Simulation summary

| Compound | Space group | System | Functional | Substitution energy [eV] |
|---|---|---|---|---|
| triclinic Pb2CdSn3S6 | #2 | In dopant on a Cd site, 1 in 4 | PET-OMAD-S (machine-learned potential) | 0.12 |
| cubic Cs2MoBr6 | #225 | Al dopant on a Mo site, 1 in 4 | PBEsol | -1.85 |
| Lu2Si2O7 | C2/m | Se substituting for Si, 1 in 6 | r²SCAN | 8.14 |
| Pd2Si | P31m | W substituting for Pd (4-fold site), 1 in 18 | TM | 2.98 |